Formula	Space group	System	Functional	Remark	Result
aqueous cleavage of the Si-Si bond of Si(OSiH3)(SiH3)2-SiH3 (a cluster model of silicon under its native oxide) by water	-	3 additional explicit water molecules, pure water, associative pathway, not the lowest one found	LC-ωPBE-D3(BJ)/SMD//B3LYP-D4	this method missed its lab check	Δ‡G at 25 °C (greatest increase from the reactants or any preceding local minimum) 130.7 kJ mol⁻¹
H-covered 4H-SiC(0001)	-	reaction SiH2Cl2(g) + H* → SiH2Cl* + HCl(g) (exchange with a surface group; the two bonds swap partners) at a surface Si atom, 0.98 nm² cell	ωB97M-V//r2SCAN+rVV10 with a CCSD(T) cluster correction	not checked against measurements	adsorption energy before reaction (negative if bound) -0.25 eV; energy change on going from the separated reactants to the separated products 1.03 eV; reaction energy from separated reactants to adsorbed products, before desorption 0.83 eV; product desorption energy 0.21 eV
amorphous In-Ga-Zn oxide (In:Ga:Zn = 4:2:3)	-	Ga atom (bonded to 4 O; 2.79 Å from the defect) at interstitial H (charge +1; as a hydroxyl; nearest metals In at 2.6 Å, In at 2.6 Å, In at 2.7 Å, Ga at 2.8 Å and In at 3.0 Å)	r²SCAN	not checked against measurements; a learned potential made the glass; without the cell's charged background, about 0.2 eV higher per unit of positive charge; with the core hole its sign may differ	initial-state gallium 1s core-electron binding energy minus its mean value in the film without defects -0.34 eV; initial-state gallium 1s core-electron binding energy minus that of the same atom without the defect 0.19 eV
CdTe	F-43m	in shear on (111) along [1-10], other stresses relaxed	r²SCAN	-	shear stress (true) at 1.4% applied shear strain 0.15 GPa; shear stress (true) at 3.5% applied shear strain 0.37 GPa; shear stress (true) at 7% applied shear strain 0.71 GPa; shear stress (true) at 10.5% applied shear strain 1.03 GPa; shear stress (true) at 14% applied shear strain 1.32 GPa; shear stress (true) at 17.5% applied shear strain 1.55 GPa
ZrO2:Gd,Ta (3.12 and 3.12 cat%, respectively) in the monoclinic P21/c phase	-	fully relaxed, single Zr30GdTaO64 SQS	r2SCAN+rVV10	-	ECN(Gd) 6.8; mean bond length around Gd 2.281 angstrom; ECN(Zr) 6.7; mean bond length around Zr 2.143 angstrom; ECN(Ta) 6.6; mean bond length around Ta 2.046 angstrom
decomposition of adsorbed OC(O)C(O)CC(O)O to adsorbed CC(O)C(O)O and adsorbed CO2 on the Cu(111) surface	-	-	rev-vdW-DF2	-	C···C distance in the TS, breaking bond 2.07 angstrom; magnitude of the TS imaginary frequency with the slab atoms held fixed 312 cm^-1; total net Bader charge of the adsorbed species in the TS geometry -1.79 e; ZPE(TS) − ZPE(reactant state) -0.05 eV
unsupported (001) nanosheet comprising 6 cationic layers of t-HfO2 (P42/nmc)	-	indexed with a = 3.6 Å, b = 3.6 Å, c = 5.2 Å, 2 × (O → NH) per 25 Å² on each surface	one-shot HSE06 on r2SCAN+rVV10 orbitals and geometries	not checked against measurements; it may have no barrier to the lower form; sensitive to the arrangement of H; only metastable; the k-mesh can miss a band edge	mean IE of the two faces 5.09 eV; electron affinity referenced to the mean vacuum level of the two surfaces 1.20 eV; calculated band gap (counting any surface states) 3.89 eV
t-phase Hf0.5Zr0.5O2 (space group P42/nmc) with 12.5 cation% Al and 12.5 cation% Ta	-	fully relaxed, single Hf12Zr12Al4Ta4O64 SQS	r2SCAN+rVV10	not checked against measurements; the tetragonal cell is distorted, and is tetragonal only on average	smallest of the three pseudocubic lattice parameters 5.010 angstrom; pseudocubic lattice parameter bpc, with apc ≤ bpc ≤ cpc 5.041 angstrom; longest pseudocubic axis 5.228 angstrom
amorphous Al2O3 with 7.2 OH per nm²	-	MoO2Cl2 adsorbed on a full inhibitor layer of methanesulfonic acid (bound by MeSO3H + OH* → CH3SO3* + H2O; 3.6 per nm²), 1.11 nm² cell, gas at 10 Pa	transition-state theory on optB88-vdW//r2SCAN+rVV10	not checked against measurements; one patch of a glass that a learned potential made; the slab has a lower form; with estimated vibrations	log10 of the equilibrium fractional coverage of the molecular (non-dissociated) precursor state at 400 °C, ignoring its reactions -7.3
anatase TiO2	-	substitutional chromium on the titanium site	r2SCAN with HSE06 band edges	a further charge may be stable; this method missed its lab check	maximum stable charge state 2 e; lowest thermodynamically stable charge state -1 e
aqueous [Co(C4H3O6)(H2O)3]⁻	-	octahedral, quartet, ligand bound by 1 alcohol O, 1 alcohol OH and 1 carboxyl O, protonated at coordinated alcohol O; ligand, in any protonation state: L-tartrate	B3LYP-D4/C-PCM with no outer waters	-	highest normal-mode frequency (harmonic) 3829 cm^-1
fifth intermediate in the aqueous cleavage of the Si-N bond of Si(NH2)2F-NHSiH3 (a cluster model of silicon nitride) by water (helped by H2PO4⁻)	-	3 further explicit waters, etchant at 1 mol/L, associative path; at this point: adduct	ωB97M-V/SMD//B3LYP-D4	-	Wiberg bond index of the Si–N bond to the leaving group 0.67; net atomic charge of the silicon centre from intrinsic atomic orbitals 1.81 e; IAO charge q(N) of the leaving atom -1.20 e
Cl interstitial in 10:1:1 (In:Ga:Zn) amorphous In-Ga-Zn oxide	-	charge -1, as a chloride ion, with Cl bonded to In at 2.59 Å, In at 2.82 Å, In at 2.86 Å, In at 2.91 Å	r²SCAN	a learned potential made the glass	highest harmonic wavenumber of the defect with the host atoms frozen 245 cm^-1; Bader charge on that Cl atom -0.68 e
amorphous Si3N4 with 4.3×10¹⁴ cm⁻² NH2 and 4.3×10¹⁴ cm⁻² NH	-	reaction Mo(CO)6 → MoC6O6(NH2)* (in which the surface's Si-N bond parts, with what it took from the surface in brackets) at a full inhibitor layer of 1,2,4-triazole (bound by triazole + NH2* → C2H2N3* + NH3; 3.4 per nm²), at a gas pressure of 10 Pa, in a 1.16 nm² simulation cell	transition-state theory on HSE06-D3(BJ)//r2SCAN+rVV10	not checked against measurements; its edge-sharing tetrahedra may be unusually reactive; one patch of a glass that a learned potential made; the slab has a lower form; with estimated vibrations	log10 of the surface reaction rate constant relative to the adsorbed state, k in s⁻¹, T = 250 °C -6.8
GaAs	-	hydrogen diffusing interstitially, path: the lowest for long-range travel, charge +1	r²SCAN	this method missed its lab check	migration barrier at a hydrostatic volumetric strain of -1.5% 0.625 eV; migration barrier at a hydrostatic volumetric strain of +1.5% 0.710 eV; lowest migration barrier over all orientations under -2% biaxial strain in the (001) plane 0.562 eV; lowest migration barrier over all orientations under +2% biaxial strain in the (001) plane 0.712 eV; lowest migration barrier over all orientations with uniaxial stress along [110] giving -1% strain 0.631 eV; lowest migration barrier over all orientations with uniaxial stress along [110] giving +1% strain 0.690 eV
bare Si0.5Ge0.5(100), with buckled dimers (p(2×2))	-	GeCl4 adsorbed, 1.22 nm² cell, gas at 10 Pa	transition-state theory on r2SCAN+rVV10	not checked against measurements; one random arrangement of the alloy	log10 of the equilibrium fractional coverage of the molecular (non-dissociated) precursor state at 250 °C, ignoring its reactions -8.0
polar orthorhombic (Pca21) Hf0.5Zr0.5O2 with La on 6.25% of the cation sites and compensating vacancies on 1.56% of the O sites	-	(001) film at -2% biaxial strain, one quasi-random Hf15Zr15La2O63 cell, single domain, axis 1 the long one and 3 along the polarization as counted from fluorite	LDA	not checked against measurements	elastic constant C44 87 GPa; elastic constant C55 90 GPa; elastic constant C66 131 GPa
C in place of Si at the MoSi2(110) (tetragonal) / TiN(111) (Ti-terminated) coincidence interface	-	solute coverage 1 atom per 0.71 nm², 4:9 coincidence cell, 0.1° rotation, TiN strained 0.9% and 0.6%	RPBE	the same calculation in r2SCAN missed its lab check; an idealized interface, with no sites tried inside the TiN; the conductor would break within itself first	solute-induced change in the work of separation per solute atom in the Rice-Wang model, solute on the MoSi2 side after fracture (negative = embrittling) 0.24 eV
clean Si(001)-2×1 with rebonded SB steps	-	reaction Si3H8(g) → SiH(SiH3)2* + H* (dissociative adsorption) at two neighbouring rebonded atoms at a step's foot (bare Si and bare Si), 4.73 nm² cell	rev-vdW-DF2//r2SCAN+rVV10	r2SCAN+rVV10 missed its lab check on barriers; other bonds change too; the steps were kept buckled, though a level form with spins is lower in some methods	energy barrier measured from the adsorbed state 0.17 eV; ETS relative to separated reactants -0.69 eV; overall reaction barrier, maximum energy rise from any state to a subsequent state 0.17 eV
α-cristobalite SiO2(101) surface with a single-silanol density of 4.9 nm⁻²	-	reaction O-Hf(NEtMe)3* + NH3 → O-Hf(NH2)(NEtMe)2* + HNEtMe (co-reactant's ligand exchange; following O-H* + Hf(NEtMe)4 → O-Hf(NEtMe)3* + HNEtMe; the grafted Hf is bonded to one O and one OH of the surface), 1.63 nm² surface cell	rev-vdW-DF2//r2SCAN+rVV10	r2SCAN+rVV10 missed its lab check on barriers; a barrierless path may exist; a lower path may exist; other bonds change too	energy barrier measured from the adsorbed state 1.15 eV; ETS relative to separated reactants 0.39 eV; reverse activation energy from the adsorbed products 0.95 eV
TaH3Cp2 adsorbed on Si-terminated TaSi2(10-12)	-	-	detailed balance with unit sticking on optB88-vdW//rev-vdW-DF2	the same calculation in rev-vdW-DF2 missed its lab check on binding energies	log₁₀ of the desorption rate coefficient in s⁻¹ at 200 °C 3.2; log₁₀ of the desorption rate coefficient in s⁻¹ at 300 °C 5.7; log₁₀ of the desorption rate coefficient in s⁻¹ at 400 °C 7.4
amorphous In-Ga-Zn-O (In:Ga:Zn = 2:1:1)	-	In atom (bonded to 6 O; 3.86 Å from the defect) at an O vacancy holding two H (charge +2; as one H on metal and a hydroxyl; the missing O was bonded to 1 In, 1 Ga and 1 Zn; nearest metals Ga at 1.8 Å, Zn at 2.1 Å, In at 2.1 Å, Ga at 3.0 Å and Zn at 3.6 Å)	r²SCAN	such values missed their lab check, which had only other elements; a learned potential made the glass; includes a lasting rearrangement of the glass	¹¹⁵In NMR quadrupolar coupling parameter C_Q 224 MHz; quadrupolar asymmetry parameter ηQ 0.16
clean tungsten (110) surface	-	reaction CH3O3S* → CH3O2S* + O* at a full inhibitor layer of methanesulfonic acid (bound by MeSO3H → CH3SO3* + ½ H2; 6.1 per nm²), 1.48 nm² supercell	transition-state theory on r2SCAN+rVV10	this method missed its lab check on layers' densities and losses; the products may lie far above their lowest places	log10(k_−1/s⁻¹) for the reverse step at 250 °C -9.8
gas-phase dissociative electron attachment e⁻ + 1-C4F8 → CF3CFCFCF2 + F⁻	-	parent molecule: octafluoro-1-butene	ωB97M-V//ωB97X-D3(BJ)	not checked against measurements	0 K thermochemical limit for the reaction 1.19 eV
H interstitial in 2:3:1 (In:Ga:Zn) amorphous In-Ga-Zn oxide	-	charge -1, H bonded to an O whose neighbours are Zn at 1.96 Å, In at 2.20 Å, In at 2.23 Å, next O at 1.64 Å from the H	r²SCAN	a learned potential made the glass; this method's wavenumbers just missed their lab check	O-H stretching vibration wavenumber without anharmonic correction 3146 cm^-1; length of the O–H bond 0.992 angstrom; Bader net charge on hydrogen 0.64 e
Pca2₁ Hf0.5Zr0.5O2 with 12.5% Te on the cation sites	-	zero external stress, one special quasi-random Hf14Zr14Te4O64 cell, domain-wall-free switching with interchange of the spacer and polar layers	PBEsol	the same calculation in r2SCAN+rVV10 missed its lab check; another path to the same state is lower; real films switch at far lower fields	theoretical intrinsic coercivity from the steepest slope of the polarization-reversal path, forward 17.2 MV/cm; ideal coercive field from the steepest point of the switching energy profile, backward 15.1 MV/cm
dissociation step *CH3OH → *CH3 + *OH on the (100) facet of TiN terminated by both N and Ti	-	-	harmonic transition-state theory on optB88-vdW//rev-vdW-DF2	the same calculation in rev-vdW-DF2 missed its lab check on barriers	log10(kf/s⁻¹) at 200 °C 2.8; log10(kf/s⁻¹) at 300 °C 4.8; log10(kf/s⁻¹) at 400 °C 6.2; log10 of the reverse rate constant in s⁻¹ at 300 °C, per site at unit coverages -5.2; log₁₀ of the surface reaction probability per collision from the gas phase at 300 °C -5.0
amorphous In-Ga-Zn-O (In:Ga:Zn = 2:1:3)	-	In atom (with a share of the trapped electrons; neighbours O at 2.08, 2.21, 2.26, 2.28 and 2.37 Å; nearest metal Ga at 2.80 Å; 1.86 Å from the defect) at an O vacancy (charge 0; the missing O was bonded to 1 In, 1 Ga and 2 Zn; nearest metals Ga at 1.7 Å, In at 1.9 Å, Zn at 2.0 Å, Zn at 2.6 Å and Ga at 2.8 Å)	r²SCAN	not checked against measurements; a learned potential made the glass; it may ionize in a larger cell; with the core hole its sign may differ	initial-state indium 1s core-electron binding energy minus its mean value in the film without defects -0.03 eV; initial-state indium 1s core-electron binding energy minus that of the same atom without the defect 0.21 eV
gas-phase reaction [PbEt2]2 → 2 PbEt2	-	-	r2SCAN-D4//PBE0-D3(BJ)	not checked against measurements	ΔH_diss at 298 K 50.4 kJ mol⁻¹
gas-phase reaction BiH2(OiPr) → BiH2 + OiPr	-	-	a collision-limit estimate on r2SCAN-D4//PBE0-D3(BJ)	not checked against measurements	log10 of an upper bound on the high-pressure rate constant in s⁻¹ at 200 °C -5.7; log10 of an upper bound on the high-pressure rate constant in s⁻¹ at 300 °C -1.5; log10 of an upper bound on the high-pressure rate constant in s⁻¹ at 400 °C 1.4
the reaction Ni(CH2CHCH2)2(g) → Ni(s) + CH3CHCH2(g) + CH2CCH2(g)	-	-	optB88-vdW//rev-vdW-DF2	this method missed its lab check, putting depositions too far uphill	reaction energy from total electronic energies 0.18 eV; ΔG at 200 °C with each gas at 1 bar -0.73 eV; ΔG at 300 °C with each gas at 1 bar -0.91 eV; ΔG at 400 °C with each gas at 1 bar -1.08 eV
AlN(10-10) surface with each top-layer Al capped by one NH2 and each top-layer N by one H	-	band of the scissor of CH2 bonded to C and N (mixed with the antisymmetric deformation of CH3 bonded to C; antisymmetric deformation of CH3 bonded to N; 3 modes per cell) at the reacting site after the step N-H* + Hf(NEtMe)4 → N-Hf(NEtMe)3* + HNEtMe, cell area 0.9 nm²	PBEsol	not checked against measurements; the product may have lower forms; rough, from few k-points	IR intensity per cell summed over both in-plane directions 14 km/mol